Calculations on Sr3MoO6 in R-3 with DFT (r2SCAN) yield an electrons per atom (filled shells, Mo 4d) of 3.3, a band centre from the valence band top (filled shells, Mo 4d) of -3.68 eV, an electrons per atom (filled shells, O 2p) of 5.1 and a band centre from the valence band top (filled shells, O 2p) of -1.56 eV. Calculations on YB12H12 in No. 15 with hybrid DFT (HSE06) yield a sizes of the largest moments within atomic spheres (Y) of 0.25 μB. With DFT (r2SCAN), we obtain for Gd2Re3Si5 in No. 128 a volume of 16.7 Å³ per atom. Calculations on Tl6SeS2 in P31m with r2SCAN+rVV10 yield a formation energy of -0.42 eV per atom. With r2SCAN shifted to the HSE06 gap, we obtain for CaGeO3 in C2/c a refractive index at 589 nm (along b) of 1.70, a refractive index at 589 nm (along a) of 1.70 and a refractive index at 589 nm (perpendicular to the ab plane) of 1.80. Calculations on BaTeCl6 in No. 12 with r2SCAN shifted to the HSE06 gap with spin–orbit coupling yield a calculated onset above band gap of 0.02 eV, an onset of direct absorption at 10 per μm of 2.80 eV, a direct absorption at 589 nm of 0.00 per μm and an efficiency of an ideal solar cell 0.5 μm thick by direct absorption of 13.0 %. With DFT (r2SCAN), we obtain for GdMnSi in No. 129 an electrons per atom (filled shells, Si 3p) of 3.3 and a band centre from the Fermi level (filled shells, Si 3p) of -2.80 eV. With hybrid DFT (HSE06), we obtain for FePtBr6 in No. 15 a sizes of the largest moments within atomic spheres (Fe) of 3.63 μB. Calculations on Na2GePoO6 in No. 163 with DFT (r2SCAN) yield a hole mass (in the ab plane) of 14 m_e and a hole mass (along c) of 34 m_e. Calculations on CuMg2WO6 in P1 with DFT (r2SCAN) yield a distance to the next valence band of its spin of 0.34 eV. Calculations on AgIn8Bi2 in No. 12 with DFT (r2SCAN) yield an electrons per atom (filled shells, Bi 6s) of 1.7, a band centre from the Fermi level (filled shells, Bi 6s) of -10.67 eV, an electrons per atom (filled shells, Bi 6p) of 3.1 and a band centre from the Fermi level (filled shells, Bi 6p) of -2.72 eV. Calculations on MgV3Ru4 in P4/mmm with DFT (r2SCAN) yield an absorption of a small sphere in water (400 to 700 nm) of 6.8 μm²/μm³ and an absorption of a small sphere in water (700 to 1350 nm) of 2.5 μm²/μm³.